Calculated properties

Q: What does DFT-r2SCAN give for LuIrSi (space group Pnma)?
A: The density of states at the Fermi level is 0.28 per eV per atom.

Q: What does DFT-r2SCAN give for Ba6Rh2PtAu (space group R3)?
A: The bulk resistivity times mean free path along the axis where the product is largest is 41.5 ×10⁻¹⁶ Ω m².

Q: What does DFT-r2SCAN give for Na2Pd6P (space group Fm-3m, no. 225)?
A: The occupation n_4d per Pd atom is 9.3, the occupied Pd 4d band centre relative to EF is -2.55 eV, the occupation n_3p per P atom is 3.3 and the occupied P 3p band centre relative to EF is -5.36 eV.

Task: estimate the DFT-r2SCAN result for Ba2Zn2SbAsF2 (space group P4mm, no. 99).
Answer: minimum zinc–arsenic bond distance d_min 2.62 Å, minimum barium–fluorine bond distance d_min 2.63 Å and minimum zinc–antimony bond distance d_min 2.72 Å

Task: estimate the DFT-r2SCAN result for LiSi2BO6 (space group Ibam).
Answer: electron effective mass along b 0.54 m_0, me* along c 0.57 m_0 and electron effective mass along a 0.62 m_0

Q: What does DFT-r2SCAN give for Ca2PdAu (space group P4/mmm, no. 123)?
A: The occupation n_4d per Pd atom is 9.7, the occupied Pd 4d band centre relative to EF is -2.76 eV, the occupation n_5d per Au atom is 9.8 and the occupied Au 5d band centre relative to EF is -4.80 eV.

Task: estimate the DFT-r2SCAN result for LaMn2Ni3 (space group P6/mmm, no. 191).
Answer: Bader partial charge averaged over La sites 1.39 e, Bader partial charge averaged over Mn sites 0.28 e and Bader partial charge averaged over Ni sites -0.65 e

Task: estimate the DFT-r2SCAN result for Sm3InN (space group Pm-3m, no. 221).
Answer: imaginary part of the interband dielectric function at 0.5 eV 0.03, imaginary part of the interband dielectric function at 0.75 eV 0.02, imaginary part of the interband dielectric function at 1 eV 3.3, imaginary part of the interband dielectric function at 1.25 eV 15, imaginary part of the interband dielectric function at 1.5 eV 18 and imaginary part of the interband dielectric function at 2 eV 34